1. CHCO(ads) → CH(ads) + CO(ads) on Mo(111): rev-vdW-DF2 (remark: this method missed its lab check) activation energy (E$_{a}$) relative to the adsorbed reactant state 0.53 eV
2. dissociation step BOC(CF$_{3}$)(CHC(CF$_{3}$)(O))(a) → hfac(a) + B(a) at the (111) face of Rh, hfac: hexafluoroacetylacetonate: r²SCAN+rVV10//rev-vdW-DF2 (remark: the same calculation in rev-vdW-DF2 missed its lab check; the slab's lower magnetic state isn't used) activation energy (E$_{a}$) relative to the adsorbed reactant state 1.52 eV
3. dissociation of CHNH$_{2}$* into CHNH* and H* on the Si-terminated TiSi(210) surface (lattice parameters b < c < a): optB88-vdW//rev-vdW-DF2 (remark: the same calculation in rev-vdW-DF2 missed its lab check) activation energy (E$_{a}$) relative to the adsorbed reactant state 1.29 eV
4. CH$_{3}$CH(CH$_{2}$)OH(a) → CH$_{3}$C(CH$_{2}$)OH(a) + H(a) on the Ni(111) facet: optB88-vdW//rev-vdW-DF2 (remark: the same calculation in rev-vdW-DF2 missed its lab check) activation energy (E$_{a}$) relative to the adsorbed reactant state 0.50 eV
5. elementary step CH$_{2}$NH$_{2}$* + * → CH$_{2}$NH* + H* on C54-TiSi$_{2}$(111) with Si termination: optB88-vdW//rev-vdW-DF2 (remark: the same calculation in rev-vdW-DF2 missed its lab check) activation energy (E$_{a}$) relative to the adsorbed reactant state 0.97 eV
6. reaction Co(iPr-amd)2* → Co(CH3CH(CH3)NC(CH2)NCH(CH3)CH3)(iPr-amd)* + H* on Si-terminated CoSi2(111), iPr-amd: N,N'-diisopropylacetamidinate: optB88-vdW//rev-vdW-DF2 (remark: the same calculation in rev-vdW-DF2 missed its lab check) activation energy (E$_{a}$) relative to the adsorbed reactant state 0.90 eV, apparent activation barrier, referenced to the gas-phase reactant -1.95 eV
7. the reaction CH4* → CH3* + H* on Al/Ni-terminated NiAl(110) precovered with 5.3 CH3 per nm², 0.94 nm² cell: RPBE//rev-vdW-DF2 activation energy (E$_{a}$) relative to the adsorbed reactant state 1.75 eV, reverse barrier referenced to the products adsorbed separately 0.74 eV, apparent activation barrier, referenced to the gas-phase reactant 1.81 eV, coverage-induced shift of the transition-state energy from its clean-surface value, both relative to the gas phase 0.10 eV
8. decomposition of MoN(PF$_{3}$)* to Mo(PF$_{3}$)* + N* on the Mo/N-terminated (001) surface of β-Mo$_{2}$N: RPBE//rev-vdW-DF2 activation energy (E$_{a}$) relative to the adsorbed reactant state 1.03 eV